{"compound": "KMgMoF6", "space_group": "Imma", "method": "r2SCAN+U shifted to the HSE06 gap", "refractive index n (λ → ∞)": 1.45, "optical dielectric constant": 2.10, "589 nm refractive index": 1.46, "static electronic birefringence": 0.019, "double refraction for 589 nm light": 0.020, "constringence": 61}
{"compound": "orthorhombic GaNiLaCa", "space_group": "Amm2, #38", "method": "r2SCAN meta-GGA", "E_form [eV atom⁻¹]": -0.36}
{"compound": "cubic AlZnAgLa", "space_group": "F-43m, #216", "method": "r2SCAN meta-GGA", "Im ε_inter at ħω = 3 eV": 12, "Im ε_inter at ħω = 5 eV": 6.3}
{"compound": "tetragonal Al4Ir5Mg", "space_group": "P4/mmm, #123", "method": "r2SCAN meta-GGA", "mean net atomic charge of Mg from Bader analysis [e]": 1.62, "mean net atomic charge of Ir from Bader analysis [e]": -2.15, "mean net atomic charge of Al from Bader analysis [e]": 2.28}
{"compound": "rhombohedral RhSr3KO6", "space_group": "R-3c, #167", "method": "HSE06 hybrid DFT", "calculated bandgap energy [eV]": 1.46}
{"compound": "monoclinic Zn7Pt4Ca3", "space_group": "C2/m, #12", "method": "r2SCAN meta-GGA", "width of the photon-energy range with hyperbolic dispersion [eV]": 0.00, "average interband ε₂ between 800 and 2500 nm": 50}
{"compound": "rhombohedral HgPbAg2Cl6", "space_group": "R3, #146", "method": "r2SCAN+rVV10", "calculated smallest same-k valence-to-conduction gap with SOC [eV]": 2.14}
{"compound": "rhombohedral As2S3", "space_group": "R-3m, #166", "method": "r2SCAN+rVV10", "number of 4s electrons per arsenic atom in filled states": 1.9, "normalized first moment of the occupied As 4s projected density of states about the VBM [eV]": -10.26, "number of 4p electrons per arsenic atom in filled states": 2.6, "number of 3p electrons per sulfur atom in filled states": 4.4, "normalized first moment of the occupied S 3p projected density of states about the VBM [eV]": -3.30}
{"compound": "CaCu2", "space_group": "C2/m", "method": "r2SCAN meta-GGA", "worst-axis ρ0λ [×10⁻¹⁶ Ω m²]": 21.9}
{"compound": "monoclinic ordered YTe0.2Se0.8", "space_group": "C2/m, #12", "method": "r2SCAN+rVV10", "absorption cross section per unit volume of a small sphere in water from 400 to 700 nm [μm²/μm³]": 46, "absorption cross section per unit volume of a small sphere in water from 700 to 1350 nm [μm²/μm³]": 7.0}
{"compound": "rhombohedral Zn4NaAsP2", "space_group": "R-3m, #166", "method": "r2SCAN meta-GGA", "nearest-neighbour Zn–P distance [angstrom]": 2.35, "nearest-neighbour Zn–As distance [angstrom]": 2.58, "nearest-neighbour Na–P distance [angstrom]": 3.04}
{"compound": "tetragonal Al3Ni2Mg", "space_group": "P4/mmm, #123", "method": "r2SCAN meta-GGA", "Im ε_inter at ħω = 3 eV": 15, "Im ε_inter at ħω = 5 eV": 6.5}
{"compound": "rhombohedral Mo2V2O11", "space_group": "R-3m, #166", "method": "r2SCAN+rVV10", "shear modulus G [GPa]": 31.8, "tensile modulus [GPa]": 82.3, "ν": 0.29, "volumetric mass density [g/cm3]": 3.80, "bulk modulus under hydrostatic loading [GPa]": 51.3, "universal anisotropic index": 2.1}
{"compound": "hexagonal In3CoLa3Si2", "space_group": "P-62m, #189", "method": "r2SCAN meta-GGA", "E_form [eV atom⁻¹]": -0.59}
{"compound": "cubic PdRhMgSb", "space_group": "F-43m, #216", "method": "r2SCAN meta-GGA", "bare intraband plasma frequency ħω_p [eV]": 5.65, "ħω of the lowest plasmon [eV]": 17.27, "solar absorptivity of the opaque material [%]": 44, "VLT (10 nm film) [%]": 40, "average interband ε₂ between 800 and 2500 nm": 15}
{"compound": "triclinic C28H22Cl2N4O8Re2", "space_group": "P-1, #2", "method": "r2SCAN+rVV10 shifted to the HSE06 gap", "threshold energy for direct absorption of 1 per micrometer [eV]": 3.08, "calculated absorption onset relative to the band gap [eV]": 0.03, "threshold energy for direct absorption of 10 per micrometer [eV]": 3.17, "direct-transition absorption coefficient α(589 nm) [per μm]": 0.00, "limiting efficiency of a 0.5-micrometre-thick solar cell based on the direct absorption spectrum [%]": 2.8}
{"compound": "tetragonal BiAgLa2", "space_group": "P4/mmm, #123", "method": "r2SCAN+rVV10", "La 5d partial density of states at the Fermi level per eV per La atom": 0.90, "La 4f partial density of states at the Fermi level per eV per La atom": 0.097, "Ag 4d partial density of states at the Fermi level per eV per Ag atom": 0.039, "Bi 6s partial density of states at the Fermi level per eV per Bi atom": 0.010, "Bi 6p partial density of states at the Fermi level per eV per Bi atom": 0.13}
{"compound": "tetragonal Zn5Ir2Ni", "space_group": "I4/mmm, #139", "method": "r2SCAN meta-GGA", "Im ε_inter at ħω = 3 eV": 6.9, "Im ε_inter at ħω = 5 eV": 11}
{"compound": "HfCoGa5", "space_group": "P4/mmm", "method": "r2SCAN meta-GGA", "λ at the reflectance dip [nm]": 560, "R_min at the reflectivity dip [%]": 46}
{"compound": "tetragonal CuCa2LiN2", "space_group": "P42/mnm, #136", "method": "r2SCAN meta-GGA", "shear modulus G [GPa]": 45.4, "tensile modulus [GPa]": 115, "ν": 0.27, "volumetric mass density [g/cm3]": 3.25, "bulk modulus under hydrostatic loading [GPa]": 81.7, "universal anisotropic index": 0.59}
{"compound": "RhIrGa2", "space_group": "Fm-3m", "method": "r2SCAN meta-GGA", "bare intraband plasma frequency ħω_p [eV]": 5.20, "ħω of the lowest plasmon [eV]": 19.84, "solar absorptivity of the opaque material [%]": 46, "VLT (10 nm film) [%]": 27, "average interband ε₂ between 800 and 2500 nm": 21}
{"compound": "tetragonal AuCa2SrBa", "space_group": "P4/mmm, #123", "method": "r2SCAN meta-GGA", "d ln μ/d ln V of the magnetic moment μ": 0.14, "bulk modulus under hydrostatic loading [GPa]": 21.5}
{"compound": "tetragonal Cu3K4F10", "space_group": "I4/mmm, #139", "method": "r2SCAN+U", "ΔE_hull [meV per atom]": 21, "volumetric mass density [g/cm3]": 3.75}
{"compound": "hexagonal U3Rb3Ge2O13", "space_group": "P-62c, #190", "method": "r2SCAN+U", "abs(CQ) for Ge [MHz]": 27.8, "highest nuclear quadrupole resonance frequency of germanium [MHz]": 4.63}